Computed values

crystal, case, method, remark, (+2/+1) charge transition level above the VBM of amorphous InGaZn4O7 [eV]
Sn on Zn's site with added H near the interface of amorphous Al2O3 on amorphous InGaZn4O7, 6.8 Å into the amorphous InGaZn4O7 from interface 1, DFT-r2SCAN, one site in one model; a metastable level in HSE06; the glass itself may hold the carrier; the same calculation in HSE06 missed its lab check, 0.74
near-interface N_O plus H in an a-HfO2/a-InGaZn4O7 stack, "within non-crystalline InGaZn4O7, 2.7 Å from interface no. 1", TASK, one site in one model; one charge is only metastable; the glass itself may hold the carrier; the passivant doesn't stay bonded at the defect; includes a wider rearrangement of the stack; its depth differs with its charge; the same calculation in HSE06 missed its lab check, -0.21